Calculated properties

LaScTiRuO6 (R3) by LDA (remark: doubtful: it includes the strain energy of another functional's geometry) -> formation energy referenced to the R3 phases of LaScTi2O6 and LaScRu2O6 -108.3 meV atom⁻¹